InV2C (space group P6_3/mmc, No. 194), -1.5% equibiaxial strain in (0001) / SevenNet-l3i5 (machine-learned potential) / volume 13.3 Å³ per atom
NbLiO3 (space group C2/m, No. 12) / SevenNet-l3i5+D3(BJ) (machine-learned potential) / energy relative to the R-3 structure 43.72 meV/atom
Ruddlesden-Popper Sr2ZrO4 (space group I4/mmm) / SevenNet-0 (machine-learned potential) (remark: without LO-TO splitting) / highest zone-center phonon frequency 584 cm⁻¹
cubic CdTe (space group F-43m, No. 216), +3% equibiaxial strain in (111), other strain components zero / PBE / energy relative to the unstrained cell 14.67 meV/atom / mean in-plane stress, positive in tension 2.169 GPa
Sn2Pb5S5Se2 (space group R3m, No. 160), -1.5% equibiaxial strain in (10-10) / PBE / volume 26.8 Å³ per atom
MoWTaS6 (space group P3m1, No. 156), +0.75% equibiaxial strain in (0001) / r2SCAN / density of states within about 0.2 eV of the Fermi level 0.257 states/eV per atom
SnCdO2 (space group P4/mmm, No. 123) / SCAN / calculated band gap 0.00 eV
HfZrSi2O8 (space group I-4m2), -1.5% biaxial strain in the (001) plane / PBEsol / mean in-plane stress, positive in tension -6.432 GPa
SiO2 (space group I-4), +1.5% biaxial strain in the (110) plane / PET-OMAD-S (machine-learned potential) / energy relative to the unstrained cell 1.143 meV/atom / mean in-plane stress, positive in tension 0.764 GPa
InGa2AlSb4 (space group R3m) / PBEsol / elastic constant C44 23.95 GPa / Poisson's ratio (Hill average) 0.272 / Vickers hardness (empirical estimate) 3.992 GPa / longitudinal speed of sound in a polycrystal 4.001 km/s / transverse speed of sound in a polycrystal 2.239 km/s / elastic Debye temperature 238.2 K
RhCoPt2 (space group C2/m) / PBE / net magnetic moment 0.80 μB per atom
Ge7Sn (space group P3m1), -3% biaxial strain in the (0001) plane / PBE / energy relative to the unstrained cell 20.74 meV/atom / mean in-plane stress, positive in tension -4.318 GPa